First-principles data

According to DFT-r2SCAN, a (11-23)-oriented surface of As1 In1 O3 in #160 (remark: may be polar) has a surface energy of 0.80 J/m2.
At the Boltzmann equation in r2SCAN level, Ca11(CN2)2N6 in P42/mnm shows a share of the lattice thermal conductivity that is tunnelling between modes at 300 K by the Boltzmann equation in r2SCAN of 32.30 % and a mean width of the phonons, as a share of their frequency, at 300 K by the Boltzmann equation in r2SCAN of 5.95 %.
According to DFT-r2SCAN, a (101)-oriented surface of Ga1 Pd2 Pr1 in #62 has a work function of 2.88 eV.
At the DFT-r2SCAN level, V6Cr5Ru in Immm shows a shear modulus of 71 GPa and a Young's modulus of 185 GPa.
According to r2SCAN+D4, Sb2 Si2 Te5 in #164 has a formation energy of 0.05 eV/atom.
In the lab, Cu2ZnGeS4 (I-42m) shows a band gap of 2.25 eV (stannite, 300 K, direct). At the r2SCANh level, stannite Cu2ZnGeS4 in I-42m shows a calculated band gap of 1.53 eV.
At the Boltzmann equation in r2SCAN level, Cu3 P1 Se4 in #31 shows a share of the lattice thermal conductivity that is tunnelling between modes at 300 K by the Boltzmann equation in r2SCAN of 4.48 %, a ratio of the lattice thermal conductivity in r2SCAN at 300 K in the best direction to that in the worst of 1.27, a lattice thermal conductivity in r2SCAN at 300 K in the worst direction of 2.63 W/(m K), a mean width of the phonons, as a share of their frequency, in r2SCAN at 300 K of 3.4 % and a mean lattice thermal conductivity at 300 K by the Boltzmann equation in r2SCAN of 2.91 W/(m K).
At the at 0 K, r2SCAN level, LN-type ZnSnO$_3$ shows a largest clamped Pockels coefficient r of 2.24 pm/V, a clamped n³r over the permittivity along the field in the best direction of 1.05 pm/V and a largest clamped n³r of 20.5 pm/V.